VTaB4(11-20) (P6/mmm) (d_slab = 4.6 Å) was studied in PBEsol, where its DOS near EF (about ±0.2 eV) equals 0.432 states/eV per atom.
W2Ti2C3(010) (C2/m) (d_slab = 7.6 Å) was studied in r2SCAN, where its DOS near EF (about ±0.2 eV) equals 0.565 states/eV per atom.
Within PBEsol, ScBa2O4(001) (I4/mmm) (d_slab = 19.8 Å) is found to have a DOS near EF (about ±0.2 eV) of 1.146 states/eV per atom.
Within PBEsol, Ga4Rh5Ti(101) (P4/mmm) (d_slab = 11.5 Å) is found to have a DOS near EF (about ±0.2 eV) of 0.562 states/eV per atom.
Within rVV10, a (001)-oriented film of Cu2AuPd2 (~9 Å thick ({110} of the parent tetragonal lattice), outermost Pd replaced by Pt) is found to have a DOS near EF (about ±0.2 eV) of 0.740 states/eV per atom.
The (11-20) surface of MgYAu2Zn2 (P-3m1) (8.9 Å film) was studied in HSEsol, where its DOS near EF (about ±0.2 eV) equals 0.405 states/eV per atom.
GaZnMg(11-20) (P-6m2) (d_slab = 10.8 Å) was studied in r2SCAN+D3(BJ), where its DOS near EF (about ±0.2 eV) equals 0.354 states/eV per atom.
A (10-10)-oriented film of GaFe3 (approx. thickness 13 Å, Co instead of the outermost Fe) was studied in HSEsol, where its DOS near EF (about ±0.2 eV) equals 0.355 states/eV per atom, its degree of spin polarisation around EF equals -30.44 % and its largest local spin magnetic moment μ_spin equals 2.968 μ_B.
Pd2Y7S2(010) (Imm2) (d_slab = 22.3 Å) was studied in r2SCAN+SOC, where its DOS near EF (about ±0.2 eV) equals 0.959 states/eV per atom.
rock-salt indium arsenide(110) (d_slab = 8.0 Å) was studied in vdW-DF-cx, where its DOS near EF (about ±0.2 eV) equals 0.421 states/eV per atom.
ScSrAs(100) (I4/mmm) (d_slab = 6.6 Å) was studied in PBEsol, where its DOS near EF (about ±0.2 eV) equals 1.000 states/eV per atom.
Within PBEsol, SnPt8 (I4/mmm) is found to have a DOS near EF (about ±0.2 eV) of 0.979 states/eV per atom, a G_VRH of 64.63 GPa, a Hill Young's modulus EH of 179.2 GPa, an elastic stiffness coefficient c11 of 371.7 GPa, an elastic stiffness coefficient c12 of 188.8 GPa and an elastic stiffness coefficient c13 of 230.2 GPa.
YLaPS(11-20) (R3m) (d_slab = 4.0 Å) was studied in r2SCAN (remark: doubtful), where its DOS near EF (about ±0.2 eV) equals 0.653 states/eV per atom.
Within rev-vdW-DF2, the (11-20) surface of PtCuAl (P-3m1) (6.4 Å film) (remark: doubtful) is found to have a DOS near EF (about ±0.2 eV) of 0.438 states/eV per atom.
Within HSE06, NiPt2CoFe2(110) (P4mm) (d_slab = 5.6 Å) is found to have a DOS near EF (about ±0.2 eV) of 0.332 states/eV per atom and a largest local spin magnetic moment μ_spin of 3.646 μ_B.
Within r2SCAN, AlZn3Sc2(10-10) (P63/mmc) (d_slab = 4.5 Å) is found to have a DOS near EF (about ±0.2 eV) of 0.977 states/eV per atom.
PtIr2 (I4/mmm) was studied in optB88-vdW, where its DOS near EF (about ±0.2 eV) equals 1.220 states/eV per atom and its ⟨vF⟩ equals 4.831 10⁵ m/s.
Within HISS, Sn2Al3RhSc3(10-10) (P-62m) (d_slab = 6.0 Å) is found to have a DOS near EF (about ±0.2 eV) of 0.423 states/eV per atom.
The (0001) surface of AuCu2Sn4 (R-3m) (8.9 Å film) was studied in r2SCAN, where its DOS near EF (about ±0.2 eV) equals 0.405 states/eV per atom.
Within LDA, the (101) surface of VIr2 (I41/amd) (11.2 Å film) is found to have a DOS near EF (about ±0.2 eV) of 0.971 states/eV per atom and a largest local spin magnetic moment μ_spin of 0.018 μ_B.
Within LDA, Pt2Mg5Ba(010) (Immm) (d_slab = 4.1 Å) (remark: doubtful) is found to have a DOS near EF (about ±0.2 eV) of 0.519 states/eV per atom.
Within BEEF-vdW, the (11-20) surface of CoPtGe4 (R-3m) (4.1 Å film) is found to have a DOS near EF (about ±0.2 eV) of 0.547 states/eV per atom.
Ag2RhF8(100) (C2/m) (d_slab = 14.5 Å) was studied in HSE06 (remark: doubtful: the cells may be in different spin or electronic states, so their differences needn't come from the stated change), where its DOS near EF (about ±0.2 eV) equals 0.108 states/eV per atom and its degree of spin polarisation around EF equals -70.13 %.
Within r2SCAN+SOC, Ga3Ba2Si (P-6m2) is found to have a DOS near EF (about ±0.2 eV) of 0.525 states/eV per atom.
Al3V5(100) (I-4m2) (d_slab = 9.2 Å) was studied in PBEsol, where its DOS near EF (about ±0.2 eV) equals 0.939 states/eV per atom.
Within r2SCAN, AlTi2C(11-20) (R3m) (d_slab = 7.6 Å) is found to have a DOS near EF (about ±0.2 eV) of 0.723 states/eV per atom.
Within PBEsol, Cd2NaCsSb2 (P-3m1) is found to have a DOS near EF (about ±0.2 eV) of 0.070 states/eV per atom, a G_VRH of 15.75 GPa, a Hill Young's modulus EH of 39.40 GPa, an elastic stiffness coefficient c11 of 68.16 GPa, an elastic stiffness coefficient c12 of 22.13 GPa and an elastic stiffness coefficient c13 of 12.98 GPa.
ZnPdTi2(100) (I4/mmm) (d_slab = 7.7 Å) was studied in PBEsol, where its DOS near EF (about ±0.2 eV) equals 1.355 states/eV per atom.
The (100) surface of AgIn (P21/m) (9.7 Å film) was studied in HISS (remark: doubtful), where its DOS near EF (about ±0.2 eV) equals 0.264 states/eV per atom.
Sc3Te2Se2 (C2/m) was studied in r2SCAN-L, where its DOS near EF (about ±0.2 eV) equals 0.367 states/eV per atom.
Within PBEsol, Heusler SnPd2Sc(110) (Fm-3m) (d_slab = 6.9 Å) is found to have a DOS near EF (about ±0.2 eV) of 0.473 states/eV per atom.
Within r2SCAN, PtIrCaSi2 (P4/nmm) is found to have a DOS near EF (about ±0.2 eV) of 0.347 states/eV per atom.